Calculated properties

Calculations on a Cl atom (in Cl3W; bonded to W, and to 2 Ru of the surface) of the adsorbed product of the step WCl4* → WCl3* + Cl* (earlier: WCl5 dissociates at its bond to Cl) on clean Ru(0001) (θ = 0.99 nm⁻²) with RPBE ΔSCF on r²SCAN+rVV10 geometries (remark: its lab check passed, but had no case like this; the product may have lower forms) yield a Cl 2p3/2 binding energy (referenced to the Fermi level, calibrated to one measured line) of 199.06 eV.
Calculations on a Cl atom (in Cl4HMoO; bonded to Mo; one of 4 alike) of the adsorbed product of the step O-H* + MoOCl4 → O-MoCl4(OH)* on SiO₂(101) (α-cristobalite, single SiOH: 4.9 nm⁻²) (θ = 0.61 nm⁻²) with PBEsol ΔSCF on r²SCAN+rVV10 geometries (remark: its lab check passed, but had no case like this; the product may have lower forms) yield a Cl 2p3/2 binding energy (referenced to the vacuum level of the adsorbate-free surface, calibrated to one measured line) of 204.51 eV.